Q: What does LDA give for wurtzite GaN with Gd on 16.7% of the cation sites ((0001) film at -2% biaxial strain, one quasi-random Ga40Gd8N48 cell, uniform polarization reversal through the layered hexagonal structure)?
A: The spontaneous polarization (half the charge switched along c) is 132.5 μC/cm².

Q: What does transition-state theory on HSE06-D3(BJ)//r²SCAN+rVV10 give for the reaction [C2H3O2]* + Hf(NMe2)4 → NMe2* + [C2H3O2]Hf(NMe2)3 (Hf(NMe2)4 = tetrakis(dimethylamido)hafnium) at a full inhibitor layer of acetic acid (bound by AcOH + NH2* → C2H3O2* + NH3; 4.3 per nm²), less one molecule per cell, on NH$_2$/NH-terminated amorphous Si$_3$N$_4$ (4.3 NH$_2$/nm², 4.3 NH/nm²) (A = 1.16 nm², P = 10 Pa) (remark: not checked against measurements; from a constrained structure, not a true saddle; its edge-sharing tetrahedra may be unusually reactive; one patch of a glass that a learned potential made; the separated products may be too high; the slab has a lower form; with estimated vibrations)?
A: The log10 of the net rate per site in s⁻¹, ignoring competing reactions (150 °C) is -11.1, the log10 of the net rate per site in s⁻¹, ignoring competing reactions (250 °C) is -9.9 and the log10 of the net rate per site in s⁻¹, ignoring competing reactions (350 °C) is -9.1.

Q: What does LAK on r²SCAN geometries give for a Zn atom (bonded to 4 O; 3.94 Å from the defect) at an O vacancy holding one H (charge -1; as H on metal; the missing O was bonded to 2 In and 1 Ga; nearest metals Ga at 1.5 Å, In at 1.8 Å, In at 2.3 Å, Zn at 3.1 Å and Zn at 3.2 Å) in a-InGaZnO$_4$ model prepared by cooling at 3 K/ps (remark: such values missed their lab check; a learned potential made the glass; it may ionize in a larger cell; metals trap two of the electrons, and in HSE06 such forms are almost never as stable as charge +1)?
A: The quadrupole coupling C_Q of ⁶⁷Zn is 11.7 MHz.

Task: estimate the HISS result for an O dangling bond (backed by one Si) with F in place of the O near the interface of SiO2 on Si0.75Ge0.25(110) strained to Si (at a depth of 5.8 Å in amorphous SiO$_2$ from interface 1) (remark: one site in one model; shallow levels aren't counted).
Answer: stable charge across the gap of Si0.75Ge0.25 0.00 e

Task: estimate the r2SCAN result for an In atom (neighbours O at 2.10, 2.13, 2.14, 2.28 and 2.37 Å; H at 1.91 Å; nearest metal Ga at 3.04 Å; 1.91 Å from the defect) at an O vacancy holding one H (charge -1; as H on metal; the missing O was bonded to 3 In and 1 Zn; nearest metals In at 2.2 Å, In at 2.2 Å, Zn at 2.3 Å, In at 2.3 Å and Ga at 3.2 Å) in In-Ga-Zn oxide (amorphous, 4:2:3 metal atomic ratio) (remark: not checked against measurements; a learned potential made the glass; it may ionize in a larger cell; metals trap two of the electrons, and in HSE06 such forms are almost never as stable as charge +1; without the cell's charged background, about 0.2 eV higher per unit of positive charge; with the core hole its sign may differ).
Answer: initial-state In 1s binding-energy shift (relative to its element's mean in the defect-free film) 0.34 eV and initial-state In 1s binding-energy shift (relative to the same atom without the defect) 0.30 eV

Task: estimate the r²SCAN-D4//ωB97X-D3(BJ) result for gas-phase CH$_2$F$_2$ fragmenting into CHF$_2$ and atomic hydrogen (remark: not checked against measurements).
Answer: bond dissociation energy at 0 K 4.06 eV

Task: estimate the PBEsol result for polar orthorhombic (Pca21) ZrO2 with Sr on 6.25% of the cation sites and compensating vacancies on 3.12% of the O sites (stress-free, one quasi-random Zr30Sr2O62 cell, lowest unconstrained path found for polarization reversal in 32 formula units) (remark: not checked against measurements).
Answer: switching barrier 24.4 meV per formula unit

Q: What does r2SCAN give for a Pt atom (bonded to 1 Al at 2.45 Å and 9 Pt at 2.68 to 2.97 Å; in the electrode's outer plane) in a stack of amorphous Al$_2$O$_3$ film between (111)-oriented platinum electrodes (remark: one small model of the interface)?
A: The Bader charge of Pt (ground state) is -0.58 e.